DFT results

r²SCAN gives FeBe3 [Pmmn, #59] a density ρ of 4.16 g/cm³, an energy relative to competing phases of 91 meV per atom, an energy of cohesion of 4.10 eV/atom and a N(E_F) of 0.17 per eV per atom.
r²SCAN gives PbGe2O6 [P2_12_12, #18] a density ρ of 7.78 g/cm³, an energy relative to competing phases of 31 meV per atom and an energy of cohesion of 4.58 eV/atom.